DFT results

1. first transition state in the aqueous oxidation of the Si-Ge bond of Si(OH)3-GeH3 (a cluster model of SiGe) by HO2⁻, 3 further explicit waters, etchant at 1 mol/L, multistep oxidation; at this point: Si-O forms: B3LYP-D4/C-PCM Si–Ge_LG distance (LG: leaving group) 2.387 Å, magnitude of the imaginary wavenumber 115 cm^-1, length of the partially formed Si-O bond 2.340 Å, angle of the bond being formed to the leaving-group bond 80 °
2. the third transition state in the aqueous oxidation of the Si-Ge bond of Si(SiH3)2(OH)-GeH3 (a cluster model of SiGe) by H2O2, 3 further explicit waters, etchant at 1 mol/L, multistep oxidation; at this point: Ge-O forms, Si-Ge breaks, O-O breaks and 2 H transfers: B3LYP-D4/C-PCM Si–Ge_LG distance (LG: leaving group) 2.545 Å, magnitude of the imaginary wavenumber 280 cm^-1
3. 2nd TS of Si-Ge scission in SiGe wet etching (etchant HF, water solvent, cluster model SiH₂(OH)-Ge(GeH₃)₃), 3 further explicit waters, etchant at 1 mol/L, associative path; at this point: Si-Ge breaks: B3LYP-D4/C-PCM Si–Ge_LG distance (LG: leaving group) 3.052 Å, magnitude of the imaginary wavenumber 45 cm^-1
4. the second intermediate in the aqueous cleavage of the Si-Ge bond of SiH2(GeH3)-GeH3 (a cluster model of SiGe) by water (helped by ethylenediamine), 3 further explicit waters, etchant at 1 mol/L, associative path; at this point: with the bond broken and a new group on the center: B3LYP-D4/C-PCM Si–Ge_LG distance (LG: leaving group) 6.349 Å, silicon–oxygen distance in the new bond 1.650 Å, angle θ between the newly formed bond and the bond to the leaving group (LG) 2 °
5. transition state 3 in the aqueous-phase Si–Ge scission of the SiGe model cluster SiH(GeH₃)F-GeH₃ by HF, 3 further explicit waters, etchant at 1 mol/L, associative path; at this point: H transfer: B3LYP-D4/C-PCM Si–Ge_LG distance (LG: leaving group) 3.707 Å, magnitude of the imaginary wavenumber 120 cm^-1
6. the transition state in the aqueous oxidation of the Si-Ge bond of SiH3-GeH3 (a cluster model of SiGe) by peracetic acid, 3 further explicit waters, etchant at 1 mol/L, one-step oxidation; at this point: Si-O forms, Ge-O forms, Si-Ge breaks, O-O breaks and H transfer: B3LYP-D4/C-PCM Si–Ge_LG distance (LG: leaving group) 2.492 Å, magnitude of the imaginary wavenumber 510 cm^-1, length of the partially formed Si-O bond 1.849 Å, angle of the bond being formed to the leaving-group bond 73 °
7. first activated complex formed when an aqueous OH⁻ ion breaks the silicon–germanium bond of the SiGe model compound Si(SiH₃)₂(OH)-GeH₃, 3 further explicit waters, etchant at 1 mol/L, direct path with no adduct; at this point: Si-O forms and Si-Ge breaks: B3LYP-D4/C-PCM Si–Ge_LG distance (LG: leaving group) 2.426 Å, magnitude of the imaginary wavenumber 75 cm^-1, length of the partially formed Si-O bond 2.555 Å, angle of the bond being formed to the leaving-group bond 178 °
8. second intermediate in the aqueous cleavage of the Si-Ge bond of SiH2(GeH3)-GeH3 (a cluster model of SiGe) by OH⁻ with N(CH3)4⁺, 3 further explicit waters, etchant at 1 mol/L, its parts already together, associative path; at this point: with the bond broken and a new group on the center: B3LYP-D4/C-PCM Si–Ge_LG distance (LG: leaving group) 7.618 Å, silicon–oxygen distance in the new bond 1.661 Å, angle θ between the newly formed bond and the bond to the leaving group (LG) 46 °
9. the first transition state in the aqueous oxidation of the Si-Ge bond of SiH2(OH)-Ge(SiH3)3 (a cluster model of SiGe) by H2O2, 3 further explicit waters, etchant at 1 mol/L, multistep oxidation; at this point: Si-O forms and H transfer: B3LYP-D4/C-PCM Si–Ge_LG distance (LG: leaving group) 2.418 Å, magnitude of the imaginary wavenumber 376 cm^-1, length of the partially formed Si-O bond 1.980 Å, angle of the bond being formed to the leaving-group bond 85 °
10. INT2 structure on the aqueous-phase pathway for Si–Ge scission of Si(GeH₃)(OH)₂-GeH₃ (a molecular model of SiGe) by the HF₂⁻ anion, no further explicit waters, etchant at 1 mol/L, associative path; at this point: with the bond broken and a new group on the center: B3LYP-D4/C-PCM Si–Ge_LG distance (LG: leaving group) 4.250 Å, silicon–fluorine distance in the new bond 1.629 Å, angle θ between the newly formed bond and the bond to the leaving group (LG) 90 °
11. first activated complex formed when an aqueous H₂F₃⁻ ion breaks the silicon–germanium bond of the SiGe model compound Si(GeH₃)(OH)₂-GeH₃, 3 further explicit waters, etchant at 1 mol/L, associative path; at this point: Si-F forms and H transfer: B3LYP-D4/C-PCM Si–Ge_LG distance (LG: leaving group) 2.388 Å, magnitude of the imaginary wavenumber 84 cm^-1, length of the partially formed Si-F bond 2.274 Å, angle of the bond being formed to the leaving-group bond 80 °
12. the second transition state in the aqueous cleavage of the Si-Ge bond of SiH(GeH3)F-GeH3 (a cluster model of SiGe) by HF, 3 further explicit waters, etchant at 1 mol/L, associative path; at this point: Si-Ge breaks: B3LYP-D4/C-PCM Si–Ge_LG distance (LG: leaving group) 2.944 Å, magnitude of the imaginary wavenumber 87 cm^-1
13. second intermediate in the aqueous cleavage of the Si-Ge bond of SiH2(OH)-GeH3 (a cluster model of SiGe) by F⁻, 3 further explicit waters, etchant at 1 mol/L, associative path; at this point: with the bond broken and a new group on the center: B3LYP-D4/C-PCM Si–Ge_LG distance (LG: leaving group) 4.401 Å, silicon–fluorine distance in the new bond 1.638 Å, angle θ between the newly formed bond and the bond to the leaving group (LG) 83 °
14. the second transition state in the aqueous oxidation of the Si-Ge bond of Si(GeH3)(OH)2-GeH3 (a cluster model of SiGe) by H2O2 with HCl, 3 further explicit waters, etchant at 1 mol/L, its parts already together, multistep oxidation; at this point: Ge-O forms, Si-Ge breaks, O-O breaks and H transfer: B3LYP-D4/C-PCM Si–Ge_LG distance (LG: leaving group) 2.511 Å, magnitude of the imaginary wavenumber 422 cm^-1
15. 1st intermediate of aq. Si-Ge cleavage by HF (Si(OH)₃-GeH₃, cluster model for SiGe), 3 further explicit waters, etchant at 1 mol/L, associative path; at this point: adduct: B3LYP-D4/C-PCM Si–Ge_LG distance (LG: leaving group) 2.403 Å, silicon–fluorine distance in the new bond 1.760 Å, angle θ between the newly formed bond and the bond to the leaving group (LG) 88 °
16. intermediate in the aqueous oxidation of the Si-Ge bond of Si(GeH3)F2-GeH3 (a cluster model of SiGe) by HO2⁻, 3 further explicit waters, etchant at 1 mol/L, multistep oxidation; at this point: adduct: B3LYP-D4/C-PCM Si–Ge_LG distance (LG: leaving group) 2.403 Å, silicon–oxygen distance in the new bond 1.803 Å, angle θ between the newly formed bond and the bond to the leaving group (LG) 94 °
17. Si(GeH₃)₂F-GeH₃ (SiGe cluster model) + H2O at TS1 of aqueous Si-Ge bond cleavage, 3 further explicit waters, in pure water, associative path; at this point: Si-O forms and 2 H transfers: B3LYP-D4/C-PCM Si–Ge_LG distance (LG: leaving group) 2.400 Å, magnitude of the imaginary wavenumber 412 cm^-1, length of the partially formed Si-O bond 1.901 Å, angle of the bond being formed to the leaving-group bond 90 °
18. the second transition state in the aqueous cleavage of the Si-Ge bond of SiH2(GeH3)-GeH3 (a cluster model of SiGe) by NH3, 3 further explicit waters, etchant at 1 mol/L, direct path with no adduct; at this point: H transfer: B3LYP-D4/C-PCM Si–Ge_LG distance (LG: leaving group) 4.161 Å, magnitude of the imaginary wavenumber 1312 cm^-1
19. the second transition state in the aqueous oxidation of the Si-Ge bond of Si(OSiH3)3-GeH3 (a cluster model of SiGe under its native oxide) by peracetic acid, 3 further explicit waters, etchant at 1 mol/L, multistep oxidation; at this point: Ge-O forms, Si-Ge breaks, O-O breaks and 2 H transfers: B3LYP-D4/C-PCM Si–Ge_LG distance (LG: leaving group) 2.478 Å, magnitude of the imaginary wavenumber 378 cm^-1
20. the third transition state in the aqueous oxidation of the Si-Ge bond of SiH2(OH)-Ge(GeH3)3 (a cluster model of SiGe) by H2O2, 3 further explicit waters, etchant at 1 mol/L, multistep oxidation; at this point: Ge-O forms, Si-Ge breaks, O-O breaks and H transfer: B3LYP-D4/C-PCM Si–Ge_LG distance (LG: leaving group) 2.522 Å, magnitude of the imaginary wavenumber 414 cm^-1
21. 1st intermediate of aq. Si-Ge cleavage by HF (SiH(GeH₃)F-GeH₃, cluster model for SiGe), 3 further explicit waters, etchant at 1 mol/L, associative path; at this point: adduct: B3LYP-D4/C-PCM Si–Ge_LG distance (LG: leaving group) 2.399 Å
22. intermediate in the aqueous cleavage of the Si-Ge bond of Si(SiH3)2(OH)-GeH3 (a cluster model of SiGe) by water, 3 further explicit waters, in pure water, direct path with no adduct; at this point: with the bond broken and a new group on the center: B3LYP-D4/C-PCM Si–Ge_LG distance (LG: leaving group) 4.180 Å
23. intermediate in the aqueous oxidation of the Si-Ge bond of Si(GeH3)(OH)2-GeH3 (a cluster model of SiGe) by H2O2 with HF, 3 further explicit waters, etchant at 1 mol/L, its parts already together, multistep oxidation; at this point: adduct: B3LYP-D4/C-PCM Si–Ge_LG distance (LG: leaving group) 2.401 Å
24. the first transition state in the aqueous cleavage of the Si-Ge bond of SiH2(GeH3)-GeH3 (a cluster model of SiGe) by HF with acetic acid, 3 further explicit waters, etchant at 1 mol/L, its parts already together, associative path; at this point: Si-F forms and 2 H transfers: B3LYP-D4/C-PCM Si–Ge_LG distance (LG: leaving group) 2.485 Å, magnitude of the imaginary wavenumber 460 cm^-1, length of the partially formed Si-F bond 2.022 Å, angle of the bond being formed to the leaving-group bond 178 °
25. intermediate in the aqueous oxidation of the Si-Ge bond of Si(GeH3)(OH)2-GeH3 (a cluster model of SiGe) by H2O2 with HCl, 3 further explicit waters, etchant at 1 mol/L, its parts already together, multistep oxidation; at this point: adduct: B3LYP-D4/C-PCM Si–Ge_LG distance (LG: leaving group) 2.408 Å
26. the fourth transition state in the aqueous cleavage of the Si-Ge bond of SiHF2-GeH3 (a cluster model of SiGe) by F⁻, 3 further explicit waters, etchant at 1 mol/L, associative path; at this point: 2 H transfers: B3LYP-D4/C-PCM Si–Ge_LG distance (LG: leaving group) 5.032 Å, magnitude of the imaginary wavenumber 523 cm^-1